{"formula": "PbSi5Ge6", "sg": "P3m1", "xc": "SCAN", "computed band gap [eV]": 0.0}
{"formula": "TiMoN2", "sg": "P-3m1", "case": "at 15 GPa", "xc": "PBE+SOC", "computed band gap [eV]": 0.0}
{"formula": "YSc2AlN4", "sg": "R3m", "xc": "PW91", "computed band gap [eV]": 0.3}
{"formula": "HfTiO4", "sg": "P-4m2", "case": "P = 5 GPa", "measured": "HfTiO4 (orthorhombic, Pbcn): optical gap = 3.42 eV (film, as deposited, indirect allowed transition, XPS Hf:Ti 0.48:0.52, optical absorption)", "xc": "PBEsol", "computed band gap [eV]": 2.4}